When a Si atom (bonded to 3 Si at 2.35 to 2.41 Å; 2.1 Å from the defect's centre; 3.0 Å into the Si from the interface) at a Si vacancy (charge -1; spin moment 1 μB; 4.8 Å into the Si from the interface) in a stack of SiO$_2$/Si(110) interface is calculated with PBEsol ΔSCF on HSE06 geometries (remark: atoms' shifts narrowly missed their lab check; one small model of the interface; the mean of any spin-split line; the frozen core made Si's shifts 12% too large in test molecules), the core-level Si 2p binding-energy shift (relative to the same atom without the defect) is -0.87 eV.